compound, space group, case, method, remark, result
SrPbHf2O6, Imm2, on the lattice of BaPbHf2O6, HSE06 hybrid DFT, -, mean distance to the nearest neighbour 2.171 Å; mean distance from the Sr site to its 12 nearest neighbours 2.953 Å
BaGeF6, No. 166, -, DFT (PBEsol), -, bulk modulus 58 GPa
CoPS, Pmn21, -2% uniaxial strain along [100], DFT (PBEsol), -, "energy relative to the unstrained cell 4.043 meV/atom; uniaxial stress, positive in tension -4.941 GPa"
Y3PtZn2, P-3m1, -, HSE06 hybrid DFT, -, volume 22.2 Å³ per atom
CaMgIn2, No. 225, -, optPBE-vdW, without LO-TO splitting, top optical phonon 170 cm⁻¹
CuZnBi, F-43m, on the lattice of CuSnBi, optB88-vdW, -, density of states within about 0.2 eV of the Fermi level 0.464 states/eV per atom; mean Fermi velocity 8.690 10⁵ m/s
TiHfCAs, No. 186, in the TiNbCAs lattice, HSE12+SOC, -, calculated band gap 0.00 eV
MgCd2S3, P-3m1, "+4.5% biaxial strain in the (0001) plane, other dimensions held", RS-DDH, -, calculated band gap 1.83 eV